First-principles data

(110)-oriented L10 FeNi surface (space group P4/mmm, #123), 7.0 Å thick; LDA; density of states N(E) averaged over approximately E_F ± 0.2 eV 1.125 states/eV per atom; spin polarisation near the Fermi level -57.29 %; highest spin magnetic moment among all atomic sites 2.812 μ_B
AuGa (space group Pnma), (001) surface, 6.5 Å film; GGA-PBE; density of states N(E) averaged over approximately E_F ± 0.2 eV 0.351 states/eV per atom
(110)-oriented SnCo2V surface (space group Fm-3m, #225), 6.4 Å thick; GGA-PBE; density of states N(E) averaged over approximately E_F ± 0.2 eV 1.245 states/eV per atom; spin polarisation near the Fermi level 36.97 %; highest spin magnetic moment among all atomic sites 0.860 μ_B
(0001)-oriented hexagonal close-packed metallic lithium surface, 10.2 Å thick; GGA-PBE; density of states N(E) averaged over approximately E_F ± 0.2 eV 0.518 states/eV per atom
(001)-oriented rock-salt yttrium monoarsenide surface, 14.6 Å thick; GGA-PBEsol; density of states N(E) averaged over approximately E_F ± 0.2 eV 0.105 states/eV per atom
HfZr2CN2 (space group I4mm), (110) surface, 6.9 Å film; GGA-PBE; density of states N(E) averaged over approximately E_F ± 0.2 eV 0.226 states/eV per atom
HfTiGeSi3 (space group C2), (100) surface, 8.6 Å film; r²SCAN; density of states N(E) averaged over approximately E_F ± 0.2 eV 0.392 states/eV per atom
AlCr2, (110) surface slab, slab thickness of about 8 Å; LDA (remark: doubtful); density of states N(E) averaged over approximately E_F ± 0.2 eV 0.746 states/eV per atom